Simulation summary

compound, symmetry, functional, result
Ta-Nb-W compound Ta₂Nb₅W₅, C2/m, DFT-r2SCAN, interband ε2 (0.5 eV) 85; interband ε2 (0.75 eV) 40; interband ε2 (1 eV) 28; interband ε2 (1.25 eV) 22; interband ε2 (1.5 eV) 21; interband ε2 (2 eV) 22
TlGdP₂S₆, P2₁, r2SCAN+rVV10, net magnetic moment 0.70 μB per atom
YVRh2Sb2, Pmn21, DFT-HSE06, theoretical band gap 1.00 eV
YAsS3, Ama2, r2SCAN+rVV10, bulk over shear modulus 2.16; longitudinal sound speed 3.46 km/s; transverse sound speed 1.85 km/s; mean sound speed 2.06 km/s; Debye temperature 205 K; minimum lattice thermal conductivity 0.44 W/(m K)
La₂PdP₂ (lanthanum palladium phosphide), P6₃/mmc, DFT-r2SCAN, theoretical band gap 0.00 eV
Ba₄SiAs₄, P-43n, r2SCAN+rVV10, mean Bader basin volume (Ba) 29.7 Å³; mean Bader basin volume (Si) 13.8 Å³; mean Bader basin volume (As) 40.8 Å³
TaNbCrFe, F-43m, DFT-r2SCAN, permittivity at 633 nm (ε1) 9.6; permittivity at 633 nm (ε2) 43
Pu₂Te₄O₁₁Cl₂, P-1, r2SCAN+U, "electrons per atom (filled shells, Te 5p) 1.9; band centre from the valence band top (filled shells, Te 5p) -4.18 eV; electrons per atom (filled shells, Cl 3p) 5.6; band centre from the valence band top (filled shells, Cl 3p) -1.04 eV; electrons per atom (filled shells, O 2p) 4.9; band centre from the valence band top (filled shells, O 2p) -2.64 eV"